Computed values

We ran r2SCAN + one-dimensional multiphonon theory with HSE06 coupling on Si on Hf's site next to a vacancy of O in HfZrO4 (Pc) (on the O site with 2 Hf + 1 Zr neighbours at a mean 2.11 Å, net spin 1 μB at charge -1 and 0 μB at charge -2) (remark: it has rearranged away from the named sites; such values missed their lab check badly, and real capture can be far faster) and found that its σ_n(T = 300 K) for direct multiphonon capture of an electron at a defect of charge -1 is 2.7e-17 cm².
When PH3 at the H-terminated 4H-SiC(000-1) surface, one H atom per topmost C (molecularly adsorbed at 1.02 per nm²) is calculated with r2SCAN+rVV10, the Bader net charge on the adsorbed molecule or its fragments is 0.00 e and the vacuum energy level shift on adsorption is -0.05 eV.